DFT results

The etch step (*Ge)2SiCl2 → the surface without it + SiCl2(g) (SiCl2 leaving; once the site has reacted with 1 HCl) on Si0.5Ge0.5(100)-(2×1):Cl (one Cl per dimer atom) (at the Si that starts bonded to Cl at 2.05, Cl at 2.07, Ge at 2.40 and Ge at 2.41 Å, whose 2.41 Å bond breaks, whose 2.40 Å bond breaks, 1.22 nm² cell) was studied in r²SCAN+rVV10 (remark: includes the strain of a crowded layer; its k-points omit Γ, so the gap may be too wide; one random arrangement of the alloy), where its highest occupied level of the slab (before the step, relative to vacuum) equals -6.29 eV, its lowest unoccupied level of the slab (before the step, relative to vacuum) equals -4.81 eV, its highest occupied level of the slab (after the step, with any gaseous product gone, relative to vacuum) equals -6.38 eV and its lowest unoccupied level of the slab (after the step, with any gaseous product gone, relative to vacuum) equals -5.67 eV. The reaction O-H* + GeI4 → O-GeI3* + HI (first ligand exchange) on hydroxylated monoclinic HfO2(-111), with 2.3 terminal OH and 2.3 bridging OH per nm² (1.31 nm² cell) was studied in r²SCAN+rVV10, where its highest occupied level of the slab (before the step, relative to vacuum) equals -7.02 eV, its lowest unoccupied level of the slab (before the step, relative to vacuum) equals -2.18 eV, its highest occupied level of the slab (after the step, with any gaseous product gone, relative to vacuum) equals -6.90 eV and its lowest unoccupied level of the slab (after the step, with any gaseous product gone, relative to vacuum) equals -3.96 eV. Within r²SCAN+rVV10, the reaction O-H* + Ti(C5Me5)(OMe)3 → O-Ti(C5Me5)(OMe)2* + MeOH (first ligand exchange) on hydroxylated α-Al2O3(0001) surface bearing 15.3 bridging OH per nm² (1.37 nm² cell) is found to have a highest occupied level of the slab (before the step, relative to vacuum) of -5.57 eV, a lowest unoccupied level of the slab (before the step, relative to vacuum) of -0.60 eV, a change in the cell's outward dipole (at the transition state, from the surface before the step) of 0.04 e Å and a Hirshfeld charge of the reacting H atom (at the transition state) of 0.09 e. The reaction N-Zr(NEtMe)3* + N2H4 → N-Zr(NEtMe)2(NHNH2)* + HNEtMe (co-reactant's ligand exchange; following N-H* + Zr(NEtMe)4 → N-Zr(NEtMe)3* + HNEtMe; the grafted Zr is bonded to one NH and one NH2 of the surface) on (0001)-oriented beta-Si3N4 with surface concentrations of 6.0 NH2/nm2 and 6.0 NH/nm2 (1.50 nm² cell) was studied in r²SCAN+rVV10, where its highest occupied level of the slab (before the step, relative to vacuum) equals -4.26 eV, its lowest unoccupied level of the slab (before the step, relative to vacuum) equals -1.07 eV and its change in the cell's outward dipole (at the transition state, from the surface before the step) equals 0.29 e Å.